| formula | symmetry | case | functional | remark | result |
|---|---|---|---|---|---|
| TaTiB₄ | Pmma | 2/2 SL | DFT (PBEsol) | - | electron-phonon coupling constant λ 0.294; electrons' mean free path at 300 K 17.07 nm |
| ScHfIrPd | F-43m | - | r2SCAN meta-GGA | - | electron-phonon coupling constant λ 0.530; electrons' mean free path at 300 K 5.407 nm |
| MoW₂ | Cmme | cell parameters taken from TaW₂ | DFT (PBEsol) | - | electron-phonon coupling constant λ 0.350; electrons' mean free path at 300 K 12.91 nm |
| Ti3MoSi2 | Cmmm | - | r2SCAN meta-GGA | - | electron-phonon coupling constant λ 0.590; electrons' mean free path at 300 K 2.450 nm |
| MoWAl | Fmm2 | cell parameters taken from TiWAl | DFT (PBEsol) | - | electron-phonon coupling constant λ 0.900; electrons' mean free path at 300 K 3.299 nm |
| WTiC2 | Amm2 | - | r2SCAN meta-GGA | - | electron-phonon coupling constant λ 0.448; electrons' mean free path at 300 K 3.724 nm |
| NbNiGe | F-43m | - | r2SCAN meta-GGA | doubtful: two programs disagree under PBEsol | electron-phonon coupling constant λ 1.335 |
| rutile-type osmium dioxide | - | +3.6% shear, axes [110] and [001] | r2SCAN meta-GGA | - | electron-phonon coupling constant λ 0.328; electrons' mean free path at 300 K 10.03 nm |
| CuAl₇ | Fmmm | cell parameters taken from AgAl₇ | r2SCAN meta-GGA | - | electron-phonon coupling constant λ 0.549; electrons' mean free path at 300 K 11.94 nm |
| PdNi₃Si₄ | Amm2 | -1% (100) biaxial strain | r2SCAN meta-GGA | - | electron-phonon coupling constant λ 0.259; electrons' mean free path at 300 K 12.89 nm |
| Pt₂IrZn | Cmmm | cell parameters taken from Pt₂NiZn | DFT (PBEsol) | - | electron-phonon coupling constant λ 0.354; electrons' mean free path at 300 K 8.442 nm |
| TaVW₂ | P2/m | - | r2SCAN meta-GGA | - | electron-phonon coupling constant λ 0.453; electrons' mean free path at 300 K 8.059 nm |
| GaAl₂N₂P | P3m1 | uniaxial [112̄0] strain of -2.25% | r2SCAN meta-GGA | doubtful | electron-phonon coupling constant λ 0.138; electrons' mean free path at 300 K 45.92 nm |
| RuPtAgAl₃ | Amm2 | cell parameters taken from RuPtCuAl₃ | DFT (PBEsol) | - | electron-phonon coupling constant λ 0.509; electrons' mean free path at 300 K 4.552 nm |
| Pt₃Au | Cmmm | - | r2SCAN meta-GGA | - | electron-phonon coupling constant λ 0.427; electrons' mean free path at 300 K 7.460 nm |
| Y₄AgAl₃ | Pmmm | - | r2SCAN meta-GGA | - | electron-phonon coupling constant λ 0.479; electrons' mean free path at 300 K 4.138 nm |